DFT results

DFT-PBE run on LiAgClBr (P4/mmm) finished: elastic constant C13 = 28.42 GPa, elastic constant C33 = 54.95 GPa, elastic constant C44 = 10.82 GPa
PET-OMat-S (machine-learned potential) run on AlInGa6As8 (I-42m), +0.5% uniaxial strain along [100] finished: volume = 24.5 Å³ per atom
DFT-PBE run on Zr2CN (P-3m1) finished: volume = 12.6 Å³ per atom
DFT-PBE run on Lu2MgC2 (#164) finished: volume = 15.3 Å³ per atom
DFT (LDA) run on VInP2Cl2 (#6), (100) biaxial strain, ε = +1% finished: magnetic moment = 0.33 μB per atom
DFT-PBEsol run on NbAl (Cmme) (remark: doubtful: it relaxed to a cell whose proportions differ from the given one's by over 8%) finished: density of states within about 0.2 eV of the Fermi level = 0.513 states/eV per atom, mean Fermi velocity = 4.889 10⁵ m/s
MACE-MPA-0 (machine-learned potential) run on SnGeSi2O8 (Immm) finished: shear modulus (Hill average) = 138.5 GPa, Young's modulus (Hill average) = 346.8 GPa
DFT-PBEsol run on Ga4ZnCdO8 (#216) finished: density = 6.337 g/cm³, mean distance to the nearest neighbour = 2.003 Å, lattice constant a = 8.494 Å, mean distance from the Ga site to its 6 nearest neighbours = 2.007 Å